Simulation summary

Formula; Space group; Case; Theory; Remark; ⁹¹Zr anisotropic hyperfine coupling constant b (A∥ = a + 2b) [MHz]
monoclinic ZrO2; P21/c; Cu on Zr's site, charge -2, spin 1/2, about C1 symmetry, nucleus: Zr with 7 O at 1.99 to 2.29 Å, 3.75 Å from the atom with the most spin; PBEsol on HSE06 geometries; "hardly checked against measurements for such a metal; the isotropic part lacks core polarization"; -1.32